Calculated properties

MoN (P63/mmc), C substituting for N, 1 in 16 by DFT (PBEsol) -> density of states within about 0.4 eV of the Fermi energy 0.386 states/eV per atom
NaMnP (P4/nmm), neutral Mn-on-Na antisite, 24-atom cell, from the pure elements by DFT (PBEsol) -> E_f 0.58 eV
KAlTe2 (#140) by PET-OMAD-S (machine-learned potential) -> maximum phonon frequency at Γ (simulation cell) 331.8 cm^-1
Ga4Se3S (P3m1), neutral Se vacancy (site 2 of 3), under +2% of biaxial strain in the (0001) plane, 32-atom cell, from the pure elements by RPBE+D3 (remark: doubtful: it includes the strain energy of another functional's geometry) -> E_f 2.95 eV
Ta5V (P2/m) by DFT (r2SCAN) -> V/N 17.4 Å3/atom
YSc4In2N7 (Cm), neutral N vacancy (next to 2 In and 4 Sc), 28-atom cell by DFT (PBEsol) -> theoretical widest gap in the density of states around EF 0.435 eV, theoretical HOMO-LUMO energy gap ΔEHL 0.000 eV
α-lead(II) oxide (#129), free-standing 2D crystal, 1-layer-thick film by rev-vdW-DF2 -> electron affinity χ 2.32 eV
L21 LuCu2In (110) surface, film thickness 6.8 Å by PBE+D3(BJ) -> theoretical electronic band gap 0.00 eV